Au4In4Te3Se5 (P1, triclinic); MACE-MPA-0+D3(BJ) (machine-learned potential); bulk modulus: 28 GPa
AgAu3In8 (P422, tetragonal); HSE06 hybrid DFT; bulk modulus: 66 GPa
Mn3Ni (P6_3/mmc, hexagonal); MEAM (force field); bulk modulus: 146 GPa
Ir5Pt3Ni2 (Cm, monoclinic); SevenNet-l3i5 (machine-learned potential); bulk modulus: 236 GPa
MoWSb3 (Cm, monoclinic); PET-MAD-S 1.6 (machine-learned potential); bulk modulus: 96 GPa
Ca4ZnCdN4 (Cmmm); PET-OMAD-S (machine-learned potential); bulk modulus: 82 GPa
FePtNi5 (R3m, rhombohedral); MACE-MPA-0 (machine-learned potential); bulk modulus: 203 GPa
Mg2Hg4S2TeSe3 (P1, triclinic); r2SCAN meta-GGA; bulk modulus: 50 GPa
Ca3Mg4 (P6_3/m, hexagonal); DFT (PBEsol); bulk modulus: 25 GPa
Sc6In2O (Fm-3m, cubic); SevenNet-l3i5 (machine-learned potential); bulk modulus: 73 GPa
AuZnGe (F-43m); DFT (PBEsol); bulk modulus: 100 GPa
Hg6ZnCdTe8 (P1, triclinic); PET-MAD-S 1.6+D3(BJ) (machine-learned potential); bulk modulus: 42 GPa
AuCu2Zn (I4/mmm, tetragonal); PET-MAD-S 1.6 (machine-learned potential); bulk modulus: 127 GPa
La4CSe3 (P2/c, monoclinic); DFT (PBEsol); bulk modulus: 79 GPa
Sc6Pt4AlGa (C2/m, monoclinic); MACE-MPA-0 (machine-learned potential); bulk modulus: 110 GPa
InBPSb (P3m1, trigonal); PET-OMAD-S (machine-learned potential); bulk modulus: 74 GPa
Hg2Zn3S3Te2 (Cm); PET-OMat-S (machine-learned potential); bulk modulus: 49 GPa
In5As2Sb3 (Cm, monoclinic); PET-MAD-S 1.6+D3(BJ) (machine-learned potential); bulk modulus: 49 GPa
Fe3Co2Si3 (Cmmm, orthorhombic); DFT (PBEsol); bulk modulus: 248 GPa
Sr3Y2Pt4 (C2/m); PET-OMAD-S (machine-learned potential); bulk modulus: 53 GPa
Li2MgCdAs2 (P-4m2, tetragonal); PET-MAD-S 1.6 (machine-learned potential); bulk modulus: 51 GPa
Li4AgCu (Amm2, orthorhombic); PET-MAD-S 1.6 (machine-learned potential); bulk modulus: 33 GPa
Sr2AsAt (R-3m, rhombohedral); r2SCAN meta-GGA; bulk modulus: 28 GPa
Sr2TaNbN2O4 (I4, tetragonal); DFT (PBEsol); bulk modulus: 143 GPa
Ta2Mo4RuIr (Pmmm, orthorhombic); DFT (PBEsol); bulk modulus: 281 GPa
Co5Ni7B4 (P1); PET-OMat-S (machine-learned potential); bulk modulus: 237 GPa
Co2PtPdSi2 (P4mm, tetragonal); PET-OMat-S (machine-learned potential); bulk modulus: 192 GPa
Mn2Se3 (R-3, rhombohedral); MACE-MPA-0 (machine-learned potential); bulk modulus: 34 GPa
Nb2Mo2O11 (R-3m, rhombohedral); rVV10; bulk modulus: 49 GPa
Cd4HgSeTe4 (Cm, monoclinic); DFT (PBEsol) (remark: doubtful: it relaxed to a cell whose proportions differ from the given one's by over 8%); bulk modulus: 43 GPa
CsRbAu2S4 (P4/m, tetragonal); PET-MAD-S 1.6 (machine-learned potential); bulk modulus: 28 GPa
Pd8Sn (I4/mmm, tetragonal); SevenNet-l3i5 (machine-learned potential); bulk modulus: 157 GPa